AgZn$_{2}$InSe$_{4}$ (I$\bar{4}$2m) (temperature: 900, bands: hse06, carriers: electrons, doping: 19) was studied in phonons at Γ and the response to a field (r²SCAN), where its static dielectric constant used in AMSET equals 10.4 and its polar phonon effective energy ħω_eff equals 27 meV. Ni$_{6}$BeSi (P4/mmm) was studied in r²SCAN, with independent particles, where its film k at 193 nm equals 1.91 and its n$_{film}$(193 nm) equals 1.58. Within r²SCAN+rVV10, Li2ZnSnSe4 (I-4) is found to have a ρ of 4.38 g/cm^3, an energy relative to competing phases of -17 meV/atom and an E$_{coh}$ of 3.34 eV/atom. Measurements on Li2ZnSnSe4 (monoclinic, Pc) find a density of 4.362 g/cm³ (calculated from X-ray cell). Ni$_{3}$InH (Pm$\bar{3}$m) was studied in Meep, on r²SCAN, where its wire grid polarizer contrast ratio at 193 nm equals 25.8 dB and its wire-grid polarizer transmittance at 193 nm equals 28 %. Within r²SCAN, BaTe$_{2}$ (I4/mcm) is found to have a V/N of 39.5 Å³ per atom. Na₂HgGeO₄ (#82) was studied in r²SCAN, where its ρ equals 5.37 g/cm^3, its energy relative to competing phases equals 46 meV/atom and its E$_{coh}$ equals 3.75 eV/atom. Within r²SCAN, LaNi$_{4}$In$_{6}$ (I$\bar{4}$2m) is found to have a ρ of 8.20 g/cm^3, an energy relative to competing phases of 2 meV/atom, an E$_{coh}$ of 3.70 eV/atom and a N(E$_{F}$) of 0.32 per eV per atom. Within r²SCAN, LaCo$_{2}$B$_{2}$ (I4/mmm) is found to have an E$_{p}$,mid/E$_{p}$,max of the three principal plasma energies of 0.83, a total solar absorptance of a smooth, flat surface of 49 %, a luminous transmittance in daylight (10 nm film) of 30 %, a −ε$_{1}$/ε$_{2}$ at 633 nm of 0.00, an optical reflectivity at a wavelength of 633 nm of 50 % and a polarization-dependent reflectance difference (633 nm) of 5 points.